Compound  Space group  Method  Result
monoclinic Dy<sub>2</sub>CO  C2/c, No. 15  r2SCAN, with independent particles  extinction coefficient κ of the film at a wavelength of 193 nm 1.27; film RI at 193 nm 2.23
rhombohedral Sc<sub>4</sub>Zn<sub>3</sub>Al  R-3m, No. 166  r2SCAN, with independent particles  extinction coefficient κ of the film at a wavelength of 193 nm 2.81; film RI at 193 nm 1.48
tetragonal Sc<sub>4</sub>ZnS<sub>2</sub>  I4/mmm, No. 139  r2SCAN, with independent particles  extinction coefficient κ of the film at a wavelength of 193 nm 1.70; film RI at 193 nm 1.58; thickness giving an optical density (OD) of 3 at a wavelength of 193 nm 64 nm
cubic LiPu<sub>4</sub>Ir<sub>3</sub>  Im-3m, No. 229  r2SCAN, with independent particles  extinction coefficient κ of the film at a wavelength of 193 nm 2.20; film RI at 193 nm 1.40
cubic Sc<sub>4</sub>C<sub>3</sub>  I-43d, No. 220  r2SCAN with the gap of HSE06, with independent particles  extinction coefficient κ of the film at a wavelength of 193 nm 1.66; film RI at 193 nm 2.07
hexagonal Y<sub>2</sub>CTe  P6<sub>3</sub>/mmc, No. 194  r2SCAN, with independent particles  extinction coefficient κ of the film at a wavelength of 193 nm 1.87; film RI at 193 nm 2.15
NaSrGaF6  P212121  r2SCAN with the gap of HSE06, with independent particles  extinction coefficient κ of the film at a wavelength of 193 nm 0.00; film RI at 193 nm 1.47
fluorite CdF<sub>2</sub>  -  r2SCAN with the gap of HSE06, with independent particles  extinction coefficient κ of the film at a wavelength of 193 nm 0.13; film RI at 193 nm 1.87
tetragonal BaCu<sub>8</sub>P<sub>4</sub>  I4/m, No. 87  r2SCAN, with independent particles  extinction coefficient κ of the film at a wavelength of 193 nm 1.61; film RI at 193 nm 1.74
Ni3Sn-type LaAl<sub>3</sub>  -  r2SCAN, with independent particles  extinction coefficient κ of the film at a wavelength of 193 nm 2.49; film RI at 193 nm 0.67; thickness giving an optical density (OD) of 3 at a wavelength of 193 nm 46 nm
monoclinic Th<sub>3</sub>OsSe<sub>2</sub>  C2/m, No. 12  r2SCAN, with independent particles  extinction coefficient κ of the film at a wavelength of 193 nm 2.51; film RI at 193 nm 1.77
trigonal KIn<sub>2</sub>Sn<sub>3</sub>  P-3m1, No. 164  r2SCAN+rVV10, with independent particles  extinction coefficient κ of the film at a wavelength of 193 nm 1.81; film RI at 193 nm 0.31